Computed values

crystal & space group & system & functional & remark & result \\
\hline
ferroelectric orthorhombic ZrO$_{2}$ & - & $\mathrm{Cu_{Zr}}$ defect, 1 in every 8 substituted & PBEsol & - & net spin moment of the cell 1 μB; largest spin moment on one atom 0.301 μB \\
Mo4 Nb1 P6 Ta1 & P-6m2 & - & optB88-vdW & - & density of states within about 0.4 eV of the Fermi level 0.453 states/eV per atom \\
Rh3 Sr2 Zn1 & R-3m & - & optB88-vdW & - & density of states within about 0.4 eV of the Fermi level 0.914 states/eV per atom \\
WCr3 & Fm-3m & (110) surface, 6.2 Å film & PBEsol & doubtful & mean distance to the nearest neighbour 2.469 Å; distance between the film's outermost nuclei 4.132 Å; shortest distance between two atoms 2.453 Å \\
stannite-type MgCu$_{2}$SnSe$_{4}$ & - & - & revPBE0 & - & calculated gap between filled and empty levels 1.611 eV \\
F2 O1 Re1 & - & atomically thin sheet & r²SCAN & - & work function 7.16 eV \\
Al2 N8 Sn3 Zn3 & P-4 & neutral $\mathrm{V_{Sn}}$ defect (site 2 of 2), 32 atoms/cell & PBEsol & doubtful: the moment doesn't fit the electron count, so bands are partly filled on this k-mesh & net spin moment of the cell 0.867 μB; largest spin moment on one atom 0.139 μB \\
In8 Mg2 Ni1 & P4/mmm & neutral $\mathrm{V_{Mg}}$ defect, 33 atoms/cell & r2SCAN+rVV10 & - & density of states within about 0.4 eV of the Fermi level 0.392 states/eV per atom \\
Ta2MoO6 & P42/mnm & (001) surface, 12.8 Å film & HSE12s+SOC & doubtful: the cell isn't fully relaxed & surface energy 2.75 J/m² \\
Ti2Ag & I4/mmm & In substituting for Ti, 1 in 18 & optPBE-vdW & - & substitution energy 0.12 eV \\
Au1 Ga3 Pd4 Sr2 & P-4m2 & neutral $\mathrm{V_{Pd}}$ defect (site 1 of 3), 30 atoms/cell & PBEsol & - & density of states within about 0.4 eV of the Fermi level 0.452 states/eV per atom \\
F1 Se1 Y1 & P6$_{3}$/mmc & (10-10)-oriented surface, 10.5 Å thick & vdW-DF3-opt1 & - & electron affinity 4.43 eV \\
SrLaRh2N2 & P-4m2 & O substituting for N, 1 in 8 & PBEsol & - & substitution energy -2.02 eV \\
Na2 Sc1 Se4 Y1 & P2/m & - & PBEsol & - & shear modulus (Hill average) 27.87 GPa; Young's modulus (Hill average) 68.96 GPa; Poisson's ratio (Hill average) 0.237 \\
O10 Sn3 Zn2 Zr1 & Cm & - & rigid-ion Morse (force field) & - & elastic Debye temperature 489.8 K \\
SnGe15 & R3m & neutral Ge vacancy (site 2 of 15), 48-atom cell, Sn-rich & r²SCAN & doubtful & defect formation energy 2.77 eV \\
Ir1 Pt3 Sb8 & R-3 & $\mathrm{Bi_{Sb}}$ defect (next to 3 Pt and 1 Sb), 12.5% Bi doping & N12 & doubtful & density of states within about 0.4 eV of the Fermi level 0.395 states/eV per atom \\
BaFe2C2 & I4/mmm & - & SG4 & - & density of states within about 0.4 eV of the Fermi level 0.722 states/eV per atom \\
Al3 Hf2 Sc1 & Imma & - & HSE06 & - & density of states within about 0.4 eV of the Fermi level 0.575 states/eV per atom \\
Ag3 Al5 & Cm & - & PET-OMat-S (machine-learned potential) & without LO-TO splitting & top optical phonon 322 cm⁻¹ \\
TiNb2Pt & P42/mmc & Fe substituting for Pt, 1 in 8 & r2SCAN+SOC & - & density of states within about 0.4 eV of the Fermi level 0.772 states/eV per atom \\
Hf1 Mg1 Zn11 & P-1 & $\mathrm{Cd_{Zn}}$ defect (site 5 of 7), 1 in every 22 substituted & MS-PBEl & doubtful: it includes the strain energy of another functional's geometry & substitution energy 0.37 eV \\
V15Ru & Pm-3m & neutral V vacancy (site 4 of 4), 32-atom cell, Ru-rich & PET-OMat-S (machine-learned potential) & - & defect formation energy 2.55 eV \\
SrCd2Ge2 & I4/mmm & Al substituting for Ge, 1 in 10 & HSE06 & - & density of states within about 0.4 eV of the Fermi level 0.254 states/eV per atom \\
La2PdAu3Ge4 & C222 & Cd substituting for Au (4-fold site), 1 in 9 & PBEsol & - & lattice constant a 6.198 Å; lattice constant b 6.215 Å; lattice constant c 10.53 Å; mean distance from the doped site to its 4 nearest neighbours 2.640 Å; change in volume per atom 0.574 % \\
Rh1 Sn2 & Fm-3m & (3 1 1)-oriented surface, 11.4 Å thick & HSE06 & doubtful: it includes the strain energy of another functional's geometry & surface energy 1.14 J/m² \\
Nb1 S2 Se2 Sn1 & P-3m1 & neutral $\mathrm{V_{Se}}$ defect, 24-atom supercell, elemental reference states & HSE06+D3(BJ) & doubtful: it includes the strain energy of another functional's geometry & defect formation energy 2.14 eV \\
Co2 Ga4 Hf3 & P3 & neutral $\mathrm{V_{Co}}$ defect (next to 3 Ga and 6 Hf), 27-atom supercell, elemental reference states & r2SCAN+rVV10 & doubtful: it includes the strain energy of another functional's geometry & defect formation energy 1.66 eV \\
Ag2 Pt4 S3 Se3 & P3m1 & - & WC & doubtful: the gap is so narrow that the bands may be crossed or inverted & calculated band gap 0.06 eV \\
Br4 Cs2 In1 K1 & I4/mmm & - & PET-OMAD-S (machine-learned potential) & - & bulk modulus 15 GPa \\
K2 Pd3 Te4 & Fmmm & (0 0 1)-oriented surface, 13.5 Å thick & PBEsol+SOC & - & surface energy 0.09 J/m² \\
Ge1 S4 Sc5 & I4/m & (1 1 0)-oriented surface, 11.7 Å thick & r2SCAN-L & doubtful: it includes the strain energy of another functional's geometry & surface energy 0.92 J/m² \\